Q: What does r²SCAN+rVV10 give for the band of the rock of CH3 bonded to Si (2 modes per cell) at the reacting site after the step O-H* + SiMe2(NMe2)2 → O-SiMe(NMe2)2* + CH4 on α-cristobalite SiO2(101) with 4.9 single silanols per nm² (1.6 nm² cell) (remark: not checked against measurements; the product may have lower forms)?
A: The I_IR per cell (E ⊥ surface) is 18 km/mol.

Task: estimate the DFT-PBEsol result for the band of the antisymmetric deformation of CH3 bonded to N (8 modes per cell) at the reacting site after the step Si-H* + HfCp(NMe2)3 → Si-Hf(C5H5)(NMe2)2* + HNMe2 on Si(100)-(2×1), with one H on each dimer atom (1.2 nm² cell) (remark: not checked against measurements; the product may have lower forms).
Answer: I_IR per cell (E ⊥ surface) 11 km/mol